Computed values

Q: What does r²SCAN give for CuNi₂Mg₃ (Cmmm)?
A: The elastic constant C44 is 71.0 GPa, the elastic constant C55 is 71.4 GPa and the elastic constant C66 is 5.3 GPa.

Q: What does r²SCAN give for Dy₂O₂S (dysprosium oxysulfide) (P3̄m1)?
A: The elastic constant C11 is 224 GPa, the elastic constant C12 is 97.3 GPa, the elastic constant C13 is 82.4 GPa, the elastic constant C33 is 218 GPa, the elastic constant C44 is 85.1 GPa and the elastic constant C14 is 4.6 GPa.

Q: What does r²SCAN give for Rb₄Ge₃B₆O₁₇ (Cc)?
A: The elastic constant C44 is 20.8 GPa, the elastic constant C55 is 19.0 GPa, the elastic constant C66 is 34.5 GPa, the elastic constant C15 is -2.1 GPa, the elastic constant C25 is 3.5 GPa and the elastic constant C35 is 1.8 GPa.

Task: estimate the r²SCAN result for PdIrSb (P2₁/m).
Answer: elastic constant C11 225 GPa, elastic constant C12 123 GPa, elastic constant C13 130 GPa, elastic constant C22 218 GPa, elastic constant C23 115 GPa and elastic constant C33 243 GPa